Relaxed structures from a DFT study of Mn substituting for Ti at the coincidence interface of C54 TiSi2(001) with Si-terminated 3C-SiC(111)

They can include metastable forms and reference structures, such as a clean host or a free molecule. Learned potentials proposed many of the starting structures, and made any amorphous part.

A slab (C28MnSi70Ti20, net moment 1.9 μB), relaxed in r2SCAN with the first 23 atoms held:
119
Lattice="7.1153 4.1324 0 -7.1577 4.1324 0 0 0 36.32" pbc="T T F"
Si 2.013 2.316 14.02
Si -1.06 2.913 13.993
Si 0.956 5.28 13.977
Si -2.12 5.855 14.02
Si -0.066 8.226 14.012
Si -4.133 3.515 14.056
Si 4.022 4.667 14.057
C -3.802 5.279 14.547
C 0.277 1.771 14.618
C -0.731 4.649 14.614
C -2.76 2.281 14.693
C 5.426 3.492 14.686
C 2.333 4.121 14.692
C 1.263 7.054 14.693
Ti -1.344 1.059 16.422
Si 0.933 2.021 16.514
Si -1.376 4.418 16.481
Ti 0.907 5.341 16.52
Si -3.173 2.805 16.6
Si 2.775 3.618 16.587
Si -6.112 3.726 16.58
Si -1.448 6.82 16.588
Ti -3.806 5.271 16.728
Si 2.005 2.318 6.502
Si -1.057 2.916 6.504
Si -4.112 3.499 6.5
Si 4.035 4.677 6.502
Si 0.969 5.273 6.504
Si -2.089 5.854 6.5
Si -0.063 8.226 6.503
C 0.304 1.733 7.103
C -2.753 2.316 7.102
C 5.397 3.494 7.097
C 2.332 4.092 7.099
C -0.728 4.682 7.11
C -3.79 5.271 7.101
C 1.301 7.046 7.101
Si 0.304 1.729 9.001
Si -2.756 2.318 8.999
Si 5.394 3.498 8.995
Si 2.331 4.09 8.997
Si -0.733 4.682 9.002
Si -3.792 5.273 8.999
Si 1.302 7.044 9
C -1.395 1.134 9.616
C 3.695 2.912 9.617
C 0.629 3.503 9.614
C -2.433 4.091 9.619
C -5.487 4.682 9.621
C 2.664 5.857 9.62
C -0.396 6.454 9.614
Si -1.398 1.135 11.506
Si 3.695 2.909 11.511
Si 0.625 3.494 11.5
Si -2.439 4.093 11.511
Si -5.484 4.683 11.516
Si 2.671 5.859 11.511
Si -0.405 6.46 11.501
C 1.986 2.336 12.121
C -1.083 2.905 12.113
C -4.131 3.482 12.143
C 0.964 5.272 12.117
C -2.089 5.87 12.121
C -0.07 8.229 12.126
C 4.029 4.672 12.152
Ti -0.229 3.201 18.56
Si -0.164 0.463 18.717
Si -2.61 1.71 18.679
Ti -4.898 3.176 18.683
Ti 4.456 3.219 18.679
Si 2.186 4.673 18.695
Si -0.287 5.94 18.739
Si 2.102 1.775 18.829
Si -2.56 4.631 18.829
Si -0.258 1.811 20.803
Ti -2.594 3.164 20.845
Si -0.189 4.579 20.809
Ti 2.153 3.23 20.855
Si -4.965 4.563 20.863
Si 4.587 4.581 20.864
Si 2.095 5.941 20.86
Si -2.632 5.968 20.866
Ti -0.24 7.332 20.864
Ti 0.975 1.134 22.97
Si -1.358 2.538 22.973
Si 3.371 2.523 22.974
Si -3.815 3.864 22.98
Si 0.922 3.868 22.982
Si 5.693 3.866 22.981
Ti -1.412 5.256 22.974
Ti 3.34 5.267 22.992
Si 0.994 6.653 22.983
Ti -1.394 1.125 25.098
Si -3.747 2.541 25.135
Si 0.997 2.539 25.093
Si -6.196 3.844 25.1
Si -1.471 3.85 25.113
Si 3.329 3.865 25.1
Ti -3.786 5.269 25.103
Ti 0.943 5.265 25.129
Si -1.379 6.649 25.126
Si -0.074 0.608 27.178
Si -2.602 1.71 27.248
Si 2.126 1.789 27.239
Ti 4.495 3.145 27.232
Si 2.135 4.536 27.224
Ti -4.965 3.197 27.33
Ti -0.225 3.204 27.269
Si -2.589 4.6 27.277
Si -0.336 5.865 27.279
Si 0.159 7.444 29.086
Mn -2.456 3.024 29.191
Si -4.162 4.869 29.276
Si 2.542 5.714 29.265
Ti 2.2 3.183 29.406
Si -0.201 1.799 29.483
Si 4.702 4.482 29.52
Ti -1.86 5.958 29.473
Si -0.108 4.19 29.789

A slab (C28MnSi70Ti20, net moment 2.2 μB), relaxed in r2SCAN with the first 23 atoms held:
119
Lattice="7.1153 4.1324 0 -7.1577 4.1324 0 0 0 36.32" pbc="T T F"
Si 2.013 2.316 14.02
Si -1.06 2.913 13.993
Si 0.956 5.28 13.977
Si -2.12 5.855 14.02
Si -0.066 8.226 14.012
Si -4.133 3.515 14.056
Si 4.022 4.667 14.057
C -3.802 5.279 14.547
C 0.277 1.771 14.618
C -0.731 4.649 14.614
C -2.76 2.281 14.693
C 5.426 3.492 14.686
C 2.333 4.121 14.692
C 1.263 7.054 14.693
Ti -1.344 1.059 16.422
Si 0.933 2.021 16.514
Si -1.376 4.418 16.481
Ti 0.907 5.341 16.52
Si -3.173 2.805 16.6
Si 2.775 3.618 16.587
Si -6.112 3.726 16.58
Si -1.448 6.82 16.588
Ti -3.806 5.271 16.728
Si 2.006 2.318 6.502
Si -1.057 2.916 6.504
Si -4.112 3.499 6.499
Si 4.035 4.677 6.501
Si 0.969 5.273 6.504
Si -2.089 5.854 6.5
Si -0.063 8.226 6.503
C 0.304 1.733 7.103
C -2.753 2.316 7.102
C 5.397 3.494 7.097
C 2.332 4.092 7.099
C -0.728 4.682 7.11
C -3.79 5.271 7.101
C 1.302 7.046 7.101
Si 0.304 1.729 9.001
Si -2.756 2.318 8.999
Si 5.394 3.498 8.995
Si 2.331 4.09 8.997
Si -0.733 4.682 9.002
Si -3.792 5.273 8.999
Si 1.302 7.044 9
C -1.395 1.134 9.616
C 3.695 2.912 9.617
C 0.629 3.503 9.614
C -2.433 4.091 9.619
C -5.487 4.682 9.621
C 2.664 5.857 9.62
C -0.396 6.454 9.614
Si -1.398 1.134 11.506
Si 3.695 2.909 11.511
Si 0.625 3.494 11.5
Si -2.439 4.093 11.511
Si -5.484 4.683 11.516
Si 2.671 5.859 11.511
Si -0.405 6.46 11.501
C 1.986 2.336 12.121
C -1.083 2.905 12.113
C -4.131 3.482 12.143
C 0.964 5.272 12.117
C -2.089 5.87 12.121
C -0.07 8.229 12.126
C 4.029 4.672 12.152
Ti -0.229 3.204 18.559
Si -0.166 0.468 18.716
Si -2.61 1.714 18.68
Ti -4.899 3.179 18.683
Ti 4.454 3.221 18.679
Si 2.184 4.675 18.694
Si -0.289 5.941 18.738
Si 2.1 1.778 18.828
Si -2.561 4.632 18.83
Si -0.261 1.815 20.802
Ti -2.6 3.169 20.849
Si -0.193 4.582 20.808
Ti 2.149 3.231 20.854
Si -4.968 4.567 20.864
Si 4.58 4.584 20.863
Si 2.09 5.946 20.86
Si -2.636 5.972 20.866
Ti -0.245 7.337 20.86
Ti 0.97 1.137 22.97
Si -1.365 2.543 22.975
Si 3.365 2.526 22.978
Si -3.818 3.872 22.989
Si 0.919 3.872 22.977
Si 5.689 3.871 22.976
Ti -1.417 5.261 22.97
Ti 3.335 5.275 22.993
Si 0.986 6.663 22.978
Ti -1.408 1.134 25.09
Si -3.765 2.547 25.14
Si 0.991 2.544 25.09
Si -6.201 3.853 25.111
Si -1.465 3.856 25.108
Si 3.317 3.871 25.096
Ti -3.79 5.277 25.113
Ti 0.942 5.271 25.112
Si -1.38 6.665 25.107
Si -0.105 0.598 27.178
Si 2.111 1.807 27.24
Ti 4.513 3.166 27.211
Si 2.146 4.578 27.223
Si -2.595 1.751 27.254
Ti -4.985 3.222 27.332
Ti -0.225 3.194 27.261
Si -2.59 4.592 27.296
Si -0.37 5.834 27.255
Si 0.033 7.438 29.079
Si -4.196 4.968 29.301
Si 2.308 5.771 29.306
Ti -2.517 3.057 29.39
Ti 2.168 3.241 29.384
Si 4.59 4.553 29.377
Si -0.152 1.86 29.497
Mn -1.931 6.01 29.478
Si -0.177 4.262 29.701

A slab (C28MnSi70Ti20, net moment 4.1 μB), relaxed in r2SCAN with the first 23 atoms held:
119
Lattice="7.1153 4.1324 0 -7.1577 4.1324 0 0 0 36.32" pbc="T T F"
Si 2.013 2.316 14.02
Si -1.06 2.913 13.993
Si 0.956 5.28 13.977
Si -2.12 5.855 14.02
Si -0.066 8.226 14.012
Si -4.133 3.515 14.056
Si 4.022 4.667 14.057
C -3.802 5.279 14.547
C 0.277 1.771 14.618
C -0.731 4.649 14.614
C -2.76 2.281 14.693
C 5.426 3.492 14.686
C 2.333 4.121 14.692
C 1.263 7.054 14.693
Ti -1.344 1.059 16.422
Si 0.933 2.021 16.514
Si -1.376 4.418 16.481
Ti 0.907 5.341 16.52
Si -3.173 2.805 16.6
Si 2.775 3.618 16.587
Si -6.112 3.726 16.58
Si -1.448 6.82 16.588
Ti -3.806 5.271 16.728
Mn -2.331 4.077 4.602
Si -1.068 2.916 6.437
Si -2.105 5.829 6.443
Si 2.017 2.304 6.531
Si -4.06 3.515 6.486
Si 4.034 4.707 6.522
Si 0.951 5.259 6.518
Si -0.058 8.226 6.487
C 0.302 1.732 7.08
C 5.394 3.49 7.055
C 2.333 4.088 7.092
C -0.729 4.682 7.144
C 1.324 7.047 7.053
C -2.748 2.313 7.164
C -3.795 5.279 7.162
Si 0.299 1.73 8.987
Si -2.756 2.32 9.022
Si 5.394 3.495 8.973
Si 2.331 4.089 8.998
Si -0.737 4.681 9.006
Si -3.794 5.275 9.022
Si 1.31 7.046 8.98
C -1.393 1.129 9.617
C 3.699 2.918 9.623
C 0.629 3.5 9.616
C -2.434 4.094 9.642
C -5.494 4.681 9.624
C 2.659 5.857 9.627
C -0.392 6.458 9.604
Si -1.396 1.131 11.504
Si 3.697 2.913 11.511
Si 0.625 3.492 11.498
Si -2.438 4.094 11.519
Si -5.488 4.682 11.515
Si 2.666 5.859 11.512
Si -0.403 6.463 11.493
C 1.988 2.335 12.124
C -1.082 2.902 12.118
C -4.133 3.482 12.149
C 0.962 5.272 12.12
C -2.087 5.872 12.125
C -0.071 8.229 12.132
C 4.029 4.675 12.157
Ti -0.231 3.203 18.562
Si -0.166 0.464 18.715
Si -2.613 1.709 18.679
Ti -4.899 3.178 18.684
Ti 4.454 3.221 18.678
Si 2.185 4.674 18.694
Si -0.288 5.942 18.738
Si 2.101 1.778 18.831
Si -2.562 4.636 18.833
Si -0.26 1.81 20.803
Ti -2.598 3.164 20.843
Si -0.197 4.584 20.81
Ti 2.149 3.234 20.859
Si -4.97 4.563 20.865
Si 4.586 4.583 20.86
Si 2.092 5.945 20.858
Si -2.641 5.973 20.868
Ti -0.245 7.332 20.862
Ti 0.97 1.136 22.969
Si -1.359 2.54 22.971
Si 3.369 2.532 22.985
Si -3.819 3.862 22.975
Si 0.912 3.875 22.989
Si 5.687 3.862 22.983
Ti -1.422 5.265 22.974
Ti 3.336 5.261 22.984
Si 0.989 6.652 22.982
Ti -1.408 1.124 25.092
Si -3.747 2.522 25.124
Si 0.996 2.538 25.095
Si -6.198 3.846 25.082
Si -1.467 3.864 25.109
Si 3.33 3.88 25.141
Ti -3.792 5.262 25.095
Ti 0.948 5.271 25.149
Si -1.404 6.648 25.155
Si -0.093 0.605 27.163
Si 2.11 1.764 27.231
Si -2.503 1.965 27.234
Si 2.054 4.431 27.227
Ti 4.503 3.148 27.316
Ti -4.975 3.151 27.288
Ti -0.239 3.184 27.311
Si -2.604 4.51 27.273
Si -0.333 5.822 27.286
Si 3.086 5.526 29.021
Si 0.035 7.477 29.056
Si -4.112 4.779 29.169
Si -0.64 1.656 29.411
Ti 2.413 3.117 29.399
Ti -1.714 5.65 29.446
Si 0.085 3.884 29.907
Si 4.851 4.043 29.91

A slab (C28MnSi70Ti20, net moment 2.3 μB), relaxed in r2SCAN with the first 23 atoms held:
119
Lattice="7.1153 4.1324 0 -7.1577 4.1324 0 0 0 36.32" pbc="T T F"
Si 2.013 2.316 14.02
Si -1.06 2.913 13.993
Si 0.956 5.28 13.977
Si -2.12 5.855 14.02
Si -0.066 8.226 14.012
Si -4.133 3.515 14.056
Si 4.022 4.667 14.057
C -3.802 5.279 14.547
C 0.277 1.771 14.618
C -0.731 4.649 14.614
C -2.76 2.281 14.693
C 5.426 3.492 14.686
C 2.333 4.121 14.692
C 1.263 7.054 14.693
Ti -1.344 1.059 16.422
Si 0.933 2.021 16.514
Si -1.376 4.418 16.481
Ti 0.907 5.341 16.52
Si -3.173 2.805 16.6
Si 2.775 3.618 16.587
Si -6.112 3.726 16.58
Si -1.448 6.82 16.588
Ti -3.806 5.271 16.728
Si 2.006 2.318 6.502
Si -1.057 2.916 6.504
Si -4.112 3.499 6.5
Si 4.035 4.677 6.501
Si 0.969 5.273 6.504
Si -2.089 5.854 6.5
Si -0.063 8.226 6.503
C 0.304 1.733 7.103
C -2.753 2.316 7.102
C 5.397 3.494 7.097
C 2.332 4.092 7.099
C -0.728 4.682 7.11
C -3.79 5.271 7.101
C 1.302 7.046 7.101
Si 0.304 1.729 9.001
Si -2.756 2.318 8.999
Si 5.394 3.498 8.995
Si 2.331 4.09 8.997
Si -0.733 4.682 9.002
Si -3.792 5.273 8.999
Si 1.302 7.044 9
C -1.395 1.134 9.616
C 3.695 2.912 9.617
C 0.629 3.503 9.614
C -2.433 4.091 9.619
C -5.487 4.682 9.621
C 2.664 5.857 9.62
C -0.396 6.454 9.614
Si -1.398 1.135 11.506
Si 3.695 2.909 11.511
Si 0.625 3.494 11.5
Si -2.439 4.093 11.512
Si -5.484 4.683 11.516
Si 2.671 5.859 11.511
Si -0.405 6.46 11.501
C 1.986 2.336 12.121
C -1.083 2.905 12.113
C -4.131 3.482 12.143
C 0.964 5.272 12.117
C -2.089 5.87 12.121
C -0.07 8.229 12.126
C 4.029 4.672 12.152
Ti -0.23 3.203 18.557
Si -0.167 0.468 18.717
Si -2.611 1.713 18.679
Ti -4.899 3.178 18.684
Ti 4.453 3.22 18.68
Si 2.184 4.674 18.693
Si -0.288 5.941 18.738
Si 2.099 1.778 18.828
Si -2.56 4.631 18.83
Si -0.265 1.813 20.803
Ti -2.598 3.168 20.85
Si -0.191 4.583 20.807
Ti 2.149 3.232 20.855
Si -4.97 4.567 20.865
Si 4.582 4.584 20.864
Si 2.092 5.944 20.859
Si -2.633 5.969 20.867
Ti -0.244 7.335 20.858
Ti 0.965 1.137 22.973
Si 3.364 2.519 22.974
Si -1.359 2.552 22.982
Si -3.82 3.87 22.984
Si 0.914 3.864 22.983
Si 5.69 3.864 22.973
Ti -1.413 5.255 22.979
Ti 3.336 5.273 22.994
Si 0.986 6.655 22.973
Ti -1.424 1.133 25.085
Si 1.003 2.546 25.107
Si -3.756 2.553 25.131
Si -6.2 3.854 25.096
Si 3.311 3.859 25.084
Ti -3.789 5.272 25.114
Ti 0.935 5.267 25.122
Si -1.379 6.639 25.112
Si -1.484 3.859 25.16
Si -0.089 0.652 27.129
Si -2.631 1.757 27.244
Si 2.166 1.804 27.241
Mn -0.196 3.172 27.157
Ti 4.541 3.187 27.197
Si 2.151 4.557 27.198
Ti -5 3.21 27.33
Si -2.661 4.628 27.322
Si -0.349 5.8 27.311
Si 0.062 7.537 29.041
Ti -2.516 3.061 29.347
Si -4.319 4.894 29.345
Si 2.339 5.718 29.272
Si -0.151 1.911 29.366
Ti 2.173 3.213 29.355
Si -0.168 4.28 29.508
Si 4.557 4.552 29.466
Ti -2.001 6.081 29.466

A slab (C28MnSi70Ti20, net moment 0.9 μB), relaxed in r2SCAN with the first 23 atoms held:
119
Lattice="7.1153 4.1324 0 -7.1577 4.1324 0 0 0 36.32" pbc="T T F"
Si 2.013 2.316 14.02
Si -1.06 2.913 13.993
Si 0.956 5.28 13.977
Si -2.12 5.855 14.02
Si -0.066 8.226 14.012
Si -4.133 3.515 14.056
Si 4.022 4.667 14.057
C -3.802 5.279 14.547
C 0.277 1.771 14.618
C -0.731 4.649 14.614
C -2.76 2.281 14.693
C 5.426 3.492 14.686
C 2.333 4.121 14.692
C 1.263 7.054 14.693
Ti -1.344 1.059 16.422
Si 0.933 2.021 16.514
Si -1.376 4.418 16.481
Ti 0.907 5.341 16.52
Si -3.173 2.805 16.6
Si 2.775 3.618 16.587
Si -6.112 3.726 16.58
Si -1.448 6.82 16.588
Ti -3.806 5.271 16.728
Si 2.006 2.318 6.502
Si -1.057 2.916 6.504
Si -4.112 3.499 6.499
Si 4.035 4.677 6.501
Si 0.969 5.273 6.504
Si -2.089 5.854 6.5
Si -0.063 8.226 6.503
C 0.304 1.733 7.103
C -2.753 2.316 7.102
C 5.397 3.494 7.097
C 2.332 4.092 7.099
C -0.728 4.682 7.11
C -3.79 5.271 7.101
C 1.302 7.046 7.101
Si 0.304 1.729 9.001
Si -2.756 2.318 8.999
Si 5.394 3.498 8.995
Si 2.331 4.09 8.997
Si -0.733 4.682 9.002
Si -3.792 5.273 8.999
Si 1.302 7.043 9
C -1.395 1.134 9.616
C 3.695 2.912 9.617
C 0.629 3.502 9.614
C -2.433 4.091 9.619
C -5.487 4.682 9.621
C 2.664 5.857 9.62
C -0.396 6.454 9.614
Si -1.398 1.134 11.506
Si 3.695 2.909 11.511
Si 0.625 3.494 11.5
Si -2.439 4.093 11.512
Si -5.484 4.683 11.516
Si 2.671 5.859 11.511
Si -0.405 6.46 11.501
C 1.986 2.336 12.121
C -1.083 2.905 12.113
C -4.131 3.482 12.143
C 0.964 5.272 12.117
C -2.089 5.87 12.121
C -0.07 8.229 12.126
C 4.029 4.672 12.152
Ti -0.23 3.202 18.559
Si -0.166 0.464 18.718
Si -2.612 1.711 18.679
Ti -4.9 3.178 18.684
Ti 4.453 3.22 18.676
Si 2.185 4.674 18.693
Si -0.29 5.94 18.739
Si 2.1 1.778 18.828
Si -2.562 4.632 18.83
Si -0.261 1.813 20.806
Ti -2.598 3.166 20.846
Si -0.191 4.582 20.81
Ti 2.146 3.233 20.856
Si -4.974 4.565 20.864
Si 4.582 4.583 20.858
Si 2.088 5.944 20.861
Si -2.637 5.969 20.863
Ti -0.244 7.333 20.863
Ti 0.971 1.139 22.977
Si -1.363 2.543 22.974
Si 3.367 2.527 22.972
Si -3.82 3.862 22.973
Si 0.914 3.87 22.99
Si 5.684 3.869 22.975
Ti -1.425 5.256 22.974
Ti 3.34 5.267 22.987
Si 0.984 6.645 22.985
Ti -1.382 1.127 25.093
Si -3.756 2.523 25.116
Si 1.007 2.545 25.112
Si -6.21 3.845 25.095
Si -1.465 3.875 25.129
Si 3.304 3.862 25.097
Ti -3.799 5.27 25.088
Ti 0.931 5.267 25.148
Si -1.384 6.667 25.112
Mn 4.486 3.177 27.07
Si -0.02 0.614 27.183
Si -2.597 1.737 27.215
Si 2.169 1.806 27.243
Si 2.154 4.557 27.244
Ti -4.965 3.203 27.303
Ti -0.234 3.205 27.283
Si -2.639 4.601 27.272
Si -0.34 5.931 27.257
Si 0.232 7.429 29.127
Ti -2.474 3.018 29.341
Si 4.622 4.434 29.285
Si -4.275 4.849 29.311
Si 2.389 5.753 29.31
Ti -1.906 6.015 29.339
Ti 2.229 3.189 29.397
Si -0.126 1.801 29.498
Si -0.096 4.193 29.786

A slab (C28MnSi70Ti20, net moment 1.2 μB), relaxed in r2SCAN with the first 23 atoms held:
119
Lattice="7.1153 4.1324 0 -7.1577 4.1324 0 0 0 36.32" pbc="T T F"
Si 2.013 2.316 14.02
Si -1.06 2.913 13.993
Si 0.956 5.28 13.977
Si -2.12 5.855 14.02
Si -0.066 8.226 14.012
Si -4.133 3.515 14.056
Si 4.022 4.667 14.057
C -3.802 5.279 14.547
C 0.277 1.771 14.618
C -0.731 4.649 14.614
C -2.76 2.281 14.693
C 5.426 3.492 14.686
C 2.333 4.121 14.692
C 1.263 7.054 14.693
Ti -1.344 1.059 16.422
Si 0.933 2.021 16.514
Si -1.376 4.418 16.481
Ti 0.907 5.341 16.52
Si -3.173 2.805 16.6
Si 2.775 3.618 16.587
Si -6.112 3.726 16.58
Si -1.448 6.82 16.588
Ti -3.806 5.271 16.728
Si 2.005 2.319 6.502
Si -1.057 2.916 6.504
Si -4.112 3.499 6.5
Si 4.035 4.677 6.501
Si 0.968 5.273 6.504
Si -2.089 5.854 6.5
Si -0.063 8.226 6.503
C 0.304 1.733 7.103
C -2.753 2.316 7.102
C 5.397 3.494 7.097
C 2.332 4.092 7.099
C -0.728 4.682 7.11
C -3.79 5.272 7.101
C 1.301 7.046 7.101
Si 0.304 1.729 9.001
Si -2.756 2.318 8.999
Si 5.394 3.498 8.995
Si 2.331 4.09 8.997
Si -0.733 4.682 9.002
Si -3.792 5.273 8.999
Si 1.301 7.044 9
C -1.395 1.134 9.616
C 3.695 2.912 9.617
C 0.629 3.503 9.614
C -2.433 4.092 9.619
C -5.487 4.682 9.621
C 2.664 5.857 9.62
C -0.396 6.454 9.614
Si -1.398 1.135 11.506
Si 3.695 2.909 11.511
Si 0.625 3.494 11.5
Si -2.439 4.093 11.512
Si -5.484 4.683 11.516
Si 2.671 5.859 11.511
Si -0.405 6.46 11.501
C 1.986 2.336 12.121
C -1.083 2.905 12.113
C -4.131 3.482 12.143
C 0.964 5.272 12.117
C -2.089 5.87 12.121
C -0.07 8.229 12.126
C 4.029 4.672 12.152
Ti -0.231 3.203 18.558
Si -0.165 0.467 18.716
Si -2.613 1.713 18.68
Ti -4.9 3.179 18.682
Ti 4.455 3.221 18.68
Si 2.185 4.675 18.693
Si -0.289 5.941 18.739
Si 2.1 1.778 18.828
Si -2.562 4.631 18.831
Si -0.266 1.813 20.805
Si -0.195 4.582 20.809
Ti -2.6 3.166 20.851
Ti 2.147 3.232 20.854
Si -4.97 4.567 20.862
Si 4.579 4.587 20.866
Si 2.089 5.942 20.856
Si -2.634 5.971 20.867
Ti -0.248 7.337 20.86
Ti 0.973 1.142 22.972
Si -1.362 2.536 22.981
Si 3.364 2.528 22.973
Si -3.829 3.863 22.987
Si 0.916 3.87 22.976
Si 5.686 3.877 22.979
Ti -1.418 5.254 22.978
Ti 3.329 5.274 22.996
Si 0.991 6.664 22.971
Ti -1.413 1.123 25.118
Si 0.971 2.543 25.104
Si -6.203 3.85 25.093
Si -1.472 3.85 25.133
Si 3.304 3.878 25.091
Ti -3.784 5.269 25.102
Ti 0.936 5.279 25.112
Si -1.383 6.658 25.104
Si -3.75 2.546 25.158
Si -0.093 0.567 27.172
Si 2.112 1.795 27.209
Ti 4.457 3.115 27.197
Mn -4.977 3.259 27.214
Si 2.117 4.572 27.22
Si -0.356 5.879 27.221
Si -2.567 1.706 27.295
Ti -0.23 3.201 27.318
Si -2.604 4.556 27.283
Si 0.309 7.405 29.07
Si -4.185 4.84 29.245
Si 2.475 5.905 29.222
Ti 2.283 3.207 29.32
Ti -2.366 2.964 29.44
Si 4.712 4.446 29.422
Ti -1.755 5.878 29.367
Si -0.033 1.708 29.472
Si -0.033 4.039 29.916

A slab (C28MnSi70Ti20, net moment 0.4 μB), relaxed in r2SCAN with the first 23 atoms held:
119
Lattice="7.1153 4.1324 0 -7.1577 4.1324 0 0 0 36.32" pbc="T T F"
Si 2.013 2.316 14.02
Si -1.06 2.913 13.993
Si 0.956 5.28 13.977
Si -2.12 5.855 14.02
Si -0.066 8.226 14.012
Si -4.133 3.515 14.056
Si 4.022 4.667 14.057
C -3.802 5.279 14.547
C 0.277 1.771 14.618
C -0.731 4.649 14.614
C -2.76 2.281 14.693
C 5.426 3.492 14.686
C 2.333 4.121 14.692
C 1.263 7.054 14.693
Ti -1.344 1.059 16.422
Si 0.933 2.021 16.514
Si -1.376 4.418 16.481
Ti 0.907 5.341 16.52
Si -3.173 2.805 16.6
Si 2.775 3.618 16.587
Si -6.112 3.726 16.58
Si -1.448 6.82 16.588
Ti -3.806 5.271 16.728
Mn -3.796 5.271 4.704
Si 2.028 2.302 6.461
Si -1.059 2.912 6.503
Si -4.105 3.531 6.467
Si 4.031 4.675 6.502
Si 0.973 5.273 6.517
Si -2.123 5.849 6.471
Si -0.053 8.225 6.504
C 0.311 1.734 7.094
C -2.758 2.318 7.093
C 5.4 3.494 7.086
C 2.332 4.086 7.097
C -0.733 4.686 7.093
C 1.311 7.044 7.097
C -3.791 5.273 7.209
Si 0.308 1.729 8.993
Si -2.757 2.321 8.992
Si 5.393 3.498 8.988
Si 2.333 4.087 8.994
Si -0.736 4.684 8.993
Si -3.792 5.273 9.036
Si 1.306 7.045 8.996
C -1.395 1.136 9.612
C 3.698 2.919 9.634
C 0.628 3.503 9.612
C -2.428 4.087 9.634
C -5.493 4.68 9.639
C 2.664 5.857 9.62
C -0.396 6.454 9.611
Si -1.398 1.135 11.502
Si 3.696 2.914 11.515
Si 0.625 3.494 11.496
Si -2.435 4.09 11.515
Si -5.489 4.683 11.521
Si 2.672 5.86 11.509
Si -0.406 6.46 11.496
C 1.986 2.337 12.127
C -1.081 2.903 12.12
C -4.131 3.482 12.149
C 0.964 5.273 12.119
C -2.089 5.869 12.127
C -0.073 8.228 12.132
C 4.03 4.676 12.159
Ti -0.23 3.202 18.562
Si -0.166 0.465 18.715
Si -2.612 1.709 18.679
Ti -4.898 3.178 18.684
Ti 4.455 3.221 18.678
Si 2.186 4.674 18.694
Si -0.287 5.941 18.738
Si 2.101 1.778 18.832
Si -2.561 4.636 18.833
Si -0.258 1.81 20.803
Ti -2.595 3.164 20.843
Si -0.195 4.584 20.81
Ti 2.151 3.234 20.859
Si -4.968 4.563 20.865
Si 4.588 4.583 20.86
Si 2.094 5.945 20.858
Si -2.639 5.973 20.868
Ti -0.243 7.332 20.861
Ti 0.973 1.136 22.969
Si -1.357 2.54 22.971
Si 3.371 2.532 22.985
Si -3.816 3.862 22.975
Si 0.914 3.875 22.988
Si 5.69 3.862 22.983
Ti -1.42 5.265 22.974
Ti 3.338 5.261 22.984
Si 0.991 6.652 22.982
Ti -1.406 1.124 25.092
Si -3.744 2.522 25.124
Si 0.999 2.538 25.094
Si -6.195 3.846 25.082
Si -1.464 3.864 25.109
Si 3.333 3.879 25.14
Ti -3.79 5.262 25.095
Ti 0.95 5.27 25.149
Si -1.402 6.648 25.154
Si -0.091 0.606 27.163
Si 2.113 1.764 27.231
Si -2.501 1.964 27.233
Si 2.057 4.432 27.226
Ti 4.505 3.149 27.315
Ti -4.973 3.151 27.287
Ti -0.237 3.185 27.311
Si -2.602 4.512 27.273
Si -0.33 5.823 27.285
Si 3.086 5.527 29.021
Si 0.043 7.476 29.056
Si -4.114 4.778 29.169
Si -0.623 1.654 29.412
Ti 2.412 3.117 29.4
Ti -1.714 5.655 29.444
Si 0.087 3.892 29.903
Si 4.854 4.05 29.906
